DFT results

clean Cu(111), trihydrido(trimethylamine)aluminium adsorbed on a full inhibitor layer of butanethiol (bound by BuSH → C4H9S* + ½ H2; 6.1 per nm²), less one molecule per cell,, 10 Pa gas pressure, 1.48 nm² cell
functional: transition-state theory on optB88-vdW//r²SCAN+rVV10
remark: not checked against measurements; it binds more strongly between the inhibitors; rates may be too high at low temperature; with estimated vibrations
log10 θ_eq of the intact molecule at 250 °C, neglecting reactions: -7.7

bare W(110), reaction [C5H14NSi]* + Si(OH)(OtBu)3 → OH* + [C5H14NSi]Si(OtBu)3* (Si(OH)(OtBu)3 = tris(tert-butoxy)(hydroxy)silane) at a full inhibitor layer of (dimethylamino)trimethylsilane (bound by SiMe3(NMe2) → SiC5H14N* + ½ H2; 2.0 per nm²), less one molecule per cell,, 1.48 nm² cell
functional: rev-vdW-DF2//r²SCAN+rVV10
remark: not checked against measurements; from a constrained structure, not a true saddle
apparent barrier (transition state vs. separated reactants): 2.45 eV
activation energy E_a referenced to the adsorbed state: 3.71 eV

methylated amorphous SiO2 as a model for SiOCH, with 2.8 Si–CH3 nm⁻² and 1.4 OH nm⁻², reaction O-H* + AlHMe2 → O-AlMe2* + H2 (AlHMe2 = hydridodimethylaluminium) at a full inhibitor layer of (dimethylamino)trimethylsilane (bound by SiMe3(NMe2) + H* → SiC3H9* + C2H7N; 0.7 per nm²), 10 Pa gas pressure, 1.45 nm² cell
functional: transition-state theory on optB88-vdW//r²SCAN+rVV10
remark: not checked against measurements; one patch of a glass that a learned potential made; the slab may have a lower form; with estimated vibrations
Arrhenius activation energy referenced to the adsorbed state at 250 °C: 1.23 eV
log10[k(250 °C)/s⁻¹] for the adsorbed precursor state reacting: 1.4
common logarithm of the rate coefficient for the reverse process (per second) at 250 °C: -5.0
decadic logarithm of the reaction probability per incident molecule at 250 °C: -9.3

clean Mo(110), reaction HfCp2Me2 → HfC6H8* + C5H5* + CH3* (in which further bonds part too; HfCp2Me2 = bis(cyclopentadienyl)dimethylhafnium), 10 Pa gas pressure, 1.12 nm² cell
functional: transition-state theory on rev-vdW-DF2//r²SCAN+rVV10
remark: this method missed its lab check on sticking probabilities; a higher saddle may lie on the way; other bonds change too; the saddle covers only part of the step; with estimated vibrations
common logarithm of the rate coefficient for the reverse process (per second) at 250 °C: -2.7
decadic logarithm of the reaction probability per incident molecule at 250 °C: 0.0

clean TiN(100), reaction [C2H5S]* + Ru(tmm)(CO)3 → [C2H5S]Ru(tmm)(CO)2* + CO (Ru(tmm)(CO)3 = tricarbonyl(trimethylenemethane)ruthenium) at a full inhibitor layer of diethyl sulfide (bound by Et2S → C2H5S* + C2H5*; 2.2 per nm²), 10 Pa gas pressure, 1.78 nm² cell
functional: transition-state theory on rev-vdW-DF2//r²SCAN+rVV10
remark: not checked against measurements; other bonds change too; the separated products may be too high; with estimated vibrations
E_a for desorption of the gaseous product (Arrhenius, 250 °C): 0.38 eV
log10 of the first-order rate constant for desorption of the gaseous product in s⁻¹ at 250 °C: 12.1

clean Ru(0001), reaction TiBr4 → TiBr4* (between the inhibitors) at a full inhibitor layer of butanethiol (bound by BuSH → C4H9S* + ½ H2; 5.7 per nm²), less one molecule per cell,, 10 Pa gas pressure, 1.57 nm² cell
functional: transition-state theory on optB88-vdW//r²SCAN+rVV10
remark: not checked against measurements; from a constrained structure, not a true saddle; the adsorbed precursor is ionized, so this holds only at about one per cell; the inhibitors move aside, over an unknown barrier; the product can fall back, so it assumes a further step that takes 1 s; the top may be a constrained point on the way into the layer; with estimated vibrations
log10(r_net / s⁻¹) per site at 250 °C, competing reactions neglected: -3.8
log10(r_net / s⁻¹) per site at 400 °C, competing reactions neglected: -3.6
log10(r_net / s⁻¹) per site at 550 °C, competing reactions neglected: -5.2

clean, unfunctionalized surface of amorphous HfO2, reaction Hf(OtBu)4 → Hf(OtBu)3* + OtBu* (Hf(OtBu)4 = tetrakis(tert-butoxo)hafnium), 10 Pa gas pressure, 1.19 nm² cell
functional: transition-state theory on r²SCAN+rVV10
remark: this method missed its lab check on sticking probabilities; crowded by its periodic images; one patch of a glass that a learned potential made
Arrhenius activation energy referenced to the adsorbed state at 250 °C: 0.47 eV
log10 of the prefactor of the reaction from the adsorbed state in s⁻¹ at 250 °C: 12.5
log10[k(250 °C)/s⁻¹] for the adsorbed precursor state reacting: 7.9
common logarithm of the rate coefficient for the reverse process (per second) at 250 °C: 7.1
log10 of the forward rate per site in s⁻¹ at 250 °C, ignoring the reverse reaction: 4.0

Cl/Si(100)-(2×1) at one Cl per dimer atom, tetrakis(ethylmethylamido)hafnium adsorbed, 10 Pa gas pressure, 1.18 nm² cell
functional: transition-state theory on HSE06-D3(BJ)//r²SCAN+rVV10
remark: not checked against measurements; an electron probably moves on adsorption; crowded by its periodic images
log10 θ_eq of the intact molecule at 250 °C, neglecting reactions: -8.4